At the r2SCAN+U+rVV10 level, RbFeCl4 [Pnma] shows an average spin moment per Fe atom including induced moments of 5 Bohr magnetons.
At the r2SCAN level, CrGeS₃ [No. 11] shows an average spin moment per Cr atom including induced moments of 2.79 Bohr magnetons.
According to r2SCAN, FeGa2Se3S [P1] has an average spin moment per Fe atom including induced moments of 4 Bohr magnetons.
According to r2SCAN+U, Co₂ZnCaF₈ [No. 65] has an average spin moment per Co atom including induced moments of 3 Bohr magnetons.
At the r2SCAN level, ZnTi₂ZrN [No. 123] shows an average spin moment per Ti atom including induced moments of 0.48 Bohr magnetons.
According to r2SCAN, GdLuO3 [Pnma] has an average spin moment per Gd atom including induced moments of 7 Bohr magnetons.
At the r2SCAN level, Cs2RbAgF6 [Fm-3m] shows an average spin moment per Ag atom including induced moments of 2 Bohr magnetons.
At the r2SCAN level, LiNbO3-type ScFeO₃ [No. 161] shows an average spin moment per Fe atom including induced moments of 4.74 Bohr magnetons.
At the r2SCAN+U level, Mg2NiWO6 [P21/c] shows an average spin moment per Ni atom including induced moments of 2 Bohr magnetons.
According to r2SCAN, RhMnLa₂Si₄ [No. 38] has an average spin moment per Mn atom including induced moments of 3.64 Bohr magnetons.
At the r2SCAN level, SnRhF₆ [No. 2] shows an average spin moment per Rh atom including induced moments of 1 Bohr magnetons.
According to r2SCAN, VSbSe [C2/m] has an average spin moment per V atom including induced moments of 1.55 Bohr magnetons.
At the r2SCAN level, MnGdTlSe₃ [No. 63] shows an average spin moment per Gd atom including induced moments of 6.99 Bohr magnetons and an average spin moment per Mn atom including induced moments of 4.85 Bohr magnetons.
According to r2SCAN+rVV10, RuRb₂Cl₅F [No. 107] has an average spin moment per Ru atom including induced moments of 2 Bohr magnetons.
At the r2SCAN level, SnCu₃Ba₄O₉ [No. 223] shows an average spin moment per Cu atom including induced moments of 0.65 Bohr magnetons.
According to r2SCAN, TiVIn2 [P4/mmm] has an average spin moment per V atom including induced moments of 2.23 Bohr magnetons.
At the r2SCAN+rVV10 level, C₃₀H₂₂Cl₄CuN₈O₄ [No. 2] shows an average spin moment per Cu atom including induced moments of 1 Bohr magnetons.
At the r2SCAN level, MoCr2MnAl2 [P4mm] shows an average spin moment per Mn atom including induced moments of 1.68 Bohr magnetons.
According to r2SCAN, IrPdPbO₆ [No. 163] has an average spin moment per Ir atom including induced moments of 2.5 Bohr magnetons.
According to r2SCAN+U, Mn₂Ba₂O₅ [No. 55] has an average spin moment per Mn atom including induced moments of 4 Bohr magnetons.
According to r2SCAN, InV₄Nb [No. 216] (remark: With all its spins parallel, the crystal lies 0.22 meV per spin above this order in r2SCAN, which is far less than in the model. So its spins don't follow the model, and none of these values can be relied on) has an average spin moment per V atom including induced moments of 0.36 Bohr magnetons.
According to r2SCAN, Ti₂Cu₂Tb₂Ba₂O₁₁ [No. 123] has an average spin moment per Cu atom including induced moments of 0.62 Bohr magnetons.
According to r2SCAN, cubic Laves phase Co₂Zr has an average spin moment per Co atom including induced moments of 1.01 Bohr magnetons.
According to r2SCAN, NaAgZr2F11 [P-1] has an average spin moment per Ag atom including induced moments of 1 Bohr magnetons.